| formula | space group | functional | result |
|---|---|---|---|
| Ti₂CuSb₂P | No. 8 | r2SCAN | mean separation ⟨d⟩ between antimony and its 5 closest neighbors 2.785 Å; mean separation ⟨d⟩ between phosphorus and its 5 closest neighbors 2.645 Å |
| Bi₇SbO₁₂ | No. 1 | r2SCAN | mean separation ⟨d⟩ between antimony and its 5 closest neighbors 2.239 Å |